{"formula": "Ir(111) (clean surface)", "case": "Cr atom (in C4CrO4; bonded to 4 C, and to 3 Ir of the surface) of reacted Cr(CO)6 (split into C4CrO4 (on Ir) and 2 × CO (on Ir)), 0.98 nm⁻² coverage", "xc": "PBEsol ΔSCF on r²SCAN+rVV10 geometries", "remark": "its lab check passed, but had no case like this; its calibration, in a metal, may not carry over; other products may be lower; less sure for a transition metal in a compound", "Cr 2p3/2 XPS peak position on a Fermi-referenced binding-energy scale calibrated with one measured line [eV]": 573.80}